Compound  Symmetry  Functional  Remark  Result
In5Sb3SnTe  P1  r2SCAN + SOC  The undoped crystal's own electrons and holes change the coefficient by 10 μV/K or more up to 10¹⁹ per cm³ at 300 K, up to 10¹⁹ at 600 K and up to 10²⁰ at 900 K, and the second set's often at heavier doping and lower temperature too. Those values, of which some even have their sign reversed, hang on the gap, and on giving electrons and holes the same relaxation time. r2SCAN usually makes a gap too narrow. HSE06 gives these bands a gap of 0.12 eV  intrinsic electron or hole concentration at 300 K 4.1e+17 cm⁻³; intrinsic electron or hole concentration at 600 K 1.6e+18 cm⁻³; intrinsic electron or hole concentration at 900 K 4.4e+18 cm⁻³
CaMgSi (calcium magnesium silicide)  Pnma  r2SCAN + SOC  The undoped crystal's own electrons and holes change the coefficient by 10 μV/K or more up to 10¹⁸ per cm³ at 300 K, up to 10¹⁹ at 600 K and up to 10²⁰ at 900 K, and the second set's often at heavier doping and lower temperature too. Those values, of which some even have their sign reversed, hang on the gap, and on giving electrons and holes the same relaxation time. r2SCAN usually makes a gap too narrow. HSE06 gives these bands a gap of 0.29 eV  intrinsic electron or hole concentration at 300 K 8.2e+17 cm⁻³; intrinsic electron or hole concentration at 600 K 1.2e+19 cm⁻³; intrinsic electron or hole concentration at 900 K 4.1e+19 cm⁻³
AgAuBaSiTe4  C2  HSE06 + SOC  -  intrinsic electron or hole concentration at 300 K 2.2e+15 cm⁻³; intrinsic electron or hole concentration at 600 K 3.9e+17 cm⁻³; intrinsic electron or hole concentration at 900 K 2.8e+18 cm⁻³
CuH  P63mc  HSE06 + SOC  -  intrinsic electron or hole concentration at 900 K 1.3e+16 cm⁻³
Cu3NbSeTe3  R3m  HSE06 + SOC  -  intrinsic electron or hole concentration at 900 K 1.9e+16 cm⁻³
PRhS4  P-1  r2SCAN + SOC  The undoped crystal's own electrons and holes change the coefficient by 10 μV/K or more up to 10¹⁸ per cm³ at 900 K, and the second set's often at heavier doping and lower temperature too. Those values hang on the gap, and on giving electrons and holes the same relaxation time. r2SCAN usually makes a gap too narrow. HSE06 gives these bands a gap of 2.11 eV  intrinsic electron or hole concentration at 900 K 1.6e+17 cm⁻³
γ-molybdenum monocarbide  P-6m2  HSE06 + SOC  -  intrinsic electron or hole concentration at 300 K 3e+21 cm⁻³; intrinsic electron or hole concentration at 600 K 3e+21 cm⁻³; intrinsic electron or hole concentration at 900 K 3.1e+21 cm⁻³
Se2Te  P-3m1  HSE06 + SOC  -  intrinsic electron or hole concentration at 300 K 1.4e+17 cm⁻³; intrinsic electron or hole concentration at 600 K 2.7e+18 cm⁻³; intrinsic electron or hole concentration at 900 K 1.1e+19 cm⁻³